DFT results

Cu4Zn3Ga2 [R-3m] by r²SCAN+rVV10, for its lowest face -> γ$_{s}$ 1.38 J/m², Φ 4.60 eV
TiVC2 [R-3m] by r²SCAN, for its lowest face -> γ$_{s}$ 1.52 J/m², Φ 4.11 eV
Sc$_{4}$Ge$_{3}$ [I$\bar{4}$3d] by r²SCAN, for its lowest face -> γ$_{s}$ 1.40 J/m², Φ 3.67 eV
Tb$_{4}$P$_{3}$S [I4/mmm] by r²SCAN+rVV10, for its lowest face -> γ$_{s}$ 0.97 J/m², Φ 3.33 eV
chalcopyrite CdSnSb$_{2}$ by r²SCAN+rVV10, for its lowest face -> γ$_{s}$ 0.56 J/m², E$_{vac}$ − E$_{VBM}$ for this surface 4.80 eV
HoNi2Si3 [I4/mmm] by r²SCAN, for its lowest face -> γ$_{s}$ 1.57 J/m², Φ 4.22 eV
FeSn4 [P4/mmm] by r²SCAN, for its lowest face -> γ$_{s}$ 0.55 J/m², Φ 4.38 eV
BaCu$_{3}$O$_{4}$ [Cmmm] by r²SCAN+U, for its lowest face -> γ$_{s}$ 0.58 J/m², E$_{vac}$ − E$_{VBM}$ for this surface 2.55 eV